Ga6Al2NP7 (space group Pm), neutral Ga vacancy (site 4 of 6), 32-atom cell; r²SCAN; largest shift of a host atom 0.377 Å
AgZnGa (space group I4mm), (110)-oriented surface, 12.2 Å film; TASK; work function 4.01 eV
Ba3W2O9 (space group R-3m), Sr substituting for Ba (site 1 of 2), 1 in 12; HSE06; lattice constant a 5.712 Å; lattice constant c 20.95 Å; mean distance from the doped site to its 12 nearest neighbours 2.783 Å; change in volume per atom -0.637 %
LiCN<sub>4</sub>H<sub>2</sub>O, ultrathin sheet; HISS; electron affinity 0.66 eV
Au<sub>8</sub>SiGeO<sub>8</sub> (space group P-4); HSE06; calculated band gap 1.53 eV
Ag<sub>2</sub>BiSbSe<sub>4</sub> (space group Imma), (110)-oriented surface, 14.3 Å film; SG4 (remark: doubtful: it includes the strain energy of another functional's geometry); surface energy 0.32 J/m2
BaTiF6, (11-20) film, about 7 Å thick; mBEEF; electron affinity 4.57 eV
AuAg<sub>8</sub>In<sub>3</sub> (space group P3m1), Cd on the Ag site (site 7 of 8), 1 in 32; PBEsol (remark: doubtful); density of states within about 0.4 eV of the Fermi level 0.238 states/eV per atom
MoCu<sub>2</sub>Ru<sub>2</sub>Ni<sub>3</sub> (space group Pmm2); AM05; energy of formation 0.16 eV/atom
Li<sub>6</sub>Nb<sub>2</sub>O<sub>7</sub> (space group P-1); MACE-MPA-0+D3(BJ) (machine-learned potential); energy of formation -2.40 eV/atom
NbVI6 (space group P-31m), neutral Nb-on-I antisite, 24-atom cell; rVV10; density of states within about 0.4 eV of the Fermi level 0.628 states/eV per atom; spin polarisation near the Fermi level 44.95 %; net spin moment of the cell 5.989 μB; largest spin moment on one atom 2.482 μB
ZrTa<sub>2</sub>Pt<sub>2</sub>Se<sub>10</sub> (space group P-3m1), neutral vacancy on the Se sublattice (site 5 of 5), 45-atom cell; OFR2; density of states within about 0.4 eV of the Fermi level 0.346 states/eV per atom
LaNi<sub>4</sub>Si (space group Cmmm), neutral vacancy on the La sublattice, 36-atom cell, from the pure elements; HSE06 (remark: doubtful: it includes the strain energy of another functional's geometry); defect formation energy 4.29 eV
NiAu<sub>4</sub> (space group I4/m), (110)-oriented surface, 8.9 Å film; AM05; density of states within about 0.2 eV of the Fermi level 0.599 states/eV per atom
In3Ga2As3Sb2 (space group Imm2), (010) surface, 8.7 Å film; BEEF-vdW; ionization energy 4.67 eV
Zr5NiPt2 (space group P-4m2); PBEsol+DMFT; largest lasting moment of a d shell in the paramagnet 0.074 μB; largest instantaneous moment of a d shell 1.053 μB; mass enhancement of the quasiparticles 1.055